| crystal | space group | case | theory | surface energy [J/m2] |
|---|---|---|---|---|
| vivianite (Fe3(PO4)2·8H2O) | - | (010) slab, top layer 2 H, then 2 O and 2 H | r²SCAN+U+rVV10 | 0.3 |
| β-LiAl | No. 227 | (110) slab, top layer LiAl, then LiAl | r2SCAN | 0.8 |
| rutile NbO2 | - | (001) slab, top layer a half layer of NbO2, then NbO2 | r2SCAN | 1.3 |
| MgCd2S3 | Cmc21 | (100) surface, ending in CdS over MgS | r2SCAN | 0.5 |